Calculated properties

SbZr2 [I4/mmm], O interstitial defect; r²SCAN; change in total magnetization of the cell upon insertion of one O atom 0.00 μB